First-principles data

## molybdenum diarsenide (space group P6_3/mmc), on the lattice of CrAs2
PBEsol+DMFT results
max. long-lived d moment (PM state): 0.033 Bohr magnetons
maximum equal-time d-shell moment: 1.727 Bohr magnetons
m*/m_band: 1.060